Simulation summary

compound & space group & case & method & magnetization M [μB per atom] \\
\hline
Rh$_4$Ni$_3$Ge(100) slab & I4/mmm & film 3.8 angstroms in thickness & HSE03 & 0.77 \\